Calculated properties

crystal, system, functional, remark, O 1s ΔBE spread (1σ over 15 sites) [eV]
amorphous oxide with a metal composition of In:Ga:Zn = 4:2:3, O atom (of those within 4 Å) whose 1s level changes most at an O vacancy holding one H (charge -1; with two electrons trapped on metals), HSE06 ΔSCF on r²SCAN geometries, not checked against measurements; a learned potential made the glass; most sites may ionize in a larger cell; some sites include a lasting rearrangement of the glass; most sites are probably less stable than at charge +1, 0.57